Simulation summary

1. Al(Me-amd)Cl adsorbed on Al-terminated θ-CuAl2(001), Me-amd: N,N'-dimethylacetamidinate: RPBE//rev-vdW-DF2 (remark: the same calculation in rev-vdW-DF2 missed its lab check) formation energy E_f with respect to solid aluminum and gaseous CH4, NH3, HCl and H2 3.02 eV
2. N on O's site in amorphous InGaZnO4, at an O site originally bonded to In at 2.06 Å, Zn at 2.16 Å, In at 2.21 Å, In at 2.24 Å, Fermi level at the conduction band minimum, against ½N2 and ½O2: HISS (remark: a learned potential made the glass; not checked against measurements, and a related check on crystals missed; one site in one model) energy of formation for charge state +1 7.07 eV
3. SiCl2SiCl3(ads) on Si-terminated TiSi2(111), C54 phase: RPBE//rev-vdW-DF2 (remark: the same calculation in rev-vdW-DF2 missed its lab check) formation energy relative to HCl(g), SiH4(g) and H2(g) -3.28 eV
4. CHCCHCCHCO on Ru(0001): RPBE//rev-vdW-DF2 (remark: the same calculation in rev-vdW-DF2 missed its lab check) formation energy relative to CH4(g), H2O(g) and H2(g) 7.91 eV
5. cyclo[CH(SiH2)CHCHCHCH] adsorbed on δ-phase Ni2Si(100) with Ni termination (axes b < a < c): r²SCAN+rVV10//rev-vdW-DF2 (remark: the same calculation in rev-vdW-DF2 missed its lab check) formation energy relative to SiH4(g), CH4(g) and H2(g) 3.42 eV
6. RuH adsorption on Ru/Si-terminated CsCl-type RuSi(110): rev-vdW-DF2 (remark: this method missed its lab check) E_f relative to Ru(s) and H2(g) 1.38 eV
7. F interstitial in amorphous In-Ga-Zn-O (In:Ga:Zn = 2:3:1), site occupied as fluoride at defect charge -1, F lying 1.90 Å from one Ga and 2.32 and 2.39 Å from two In cations, electron chemical potential at the CBM, ½F2 reference state: HISS (remark: a learned potential made the glass; not checked against measurements; one site in one model) energy of formation for charge state -1 -3.44 eV
8. CHCHCCCH adsorbed on the Co/Si-terminated CoSi(100) surface: r²SCAN+rVV10//rev-vdW-DF2 (remark: the same calculation in rev-vdW-DF2 missed its lab check; the slab's lower magnetic state isn't used) E_f (vs. CH4(g), H2(g)) 6.79 eV
9. vacant N site near the boundary between Al2O3 and GaN(0001), 6.2 Å into the GaN from interface 2, the N face, (000-1), of GaN against Al2O3, at a site bonded to 4 Ga, Fermi level at the VBM of GaN, against N2 molecules: HSE06 (remark: one site in one model; not checked against measurements) formation energy for a defect charge of +3 0.34 eV, formation energy for a defect charge of +2 0.77 eV, formation energy for a defect charge of +1 1.12 eV, formation energy for a defect charge of 0 4.13 eV, formation energy for a defect charge of -1 7.24 eV
10. interstitial O in amorphous In-Ga oxide (In:Ga = 1:1), at a site where it rests at charge 0 as a peroxide ion, with O bonded to In at 2.24 Å, In at 2.39 Å, In at 2.63 Å, and O bonded to In at 2.13 Å, In at 2.17 Å, Ga at 2.34 Å, Fermi level at the conduction band minimum, against ½O2: HSE06 (remark: a learned potential made the glass; not checked against measurements, and a related check on crystals missed; a single hole may be bound too weakly; one site in one model; a lower form of another sort isn't counted) energy of formation for charge state -1 0.43 eV
11. substitutional N on the O site in amorphous In-Zn-O (In:Zn = 1:3), EF = EC, relative to ½N2 and ½O2, O site bonded in the pristine host to Zn at 1.98, 2.03 and 2.04 Å and In at 2.06 Å: DD-PBE0 (remark: a learned potential made the glass; not checked against measurements, and a related check on crystals missed; a single hole may be bound too weakly; one site in one model) energy of formation for charge state 0 4.85 eV
12. N2 molecule at an interstitial site in amorphous InGaZnO with an In:Ga:Zn ratio of 5:1:3, at a site beside a void where it rests at charge 0 as an N2 molecule, with N bonded to In at 2.63 Å, and N bonded to Zn at 2.14 Å, Fermi level at the conduction band minimum, against N2 gas: HSE06 (remark: a learned potential made the glass; not checked against measurements; without dispersion; one site in one model) energy of formation for charge state 0 2.16 eV